[DFT-PBEsol] HfTiPd₂W₂ in Imm2, +2.25% uniaxial strain parallel to [010] (remark: without LO-TO splitting): top zone-centre optical mode = 284 cm⁻¹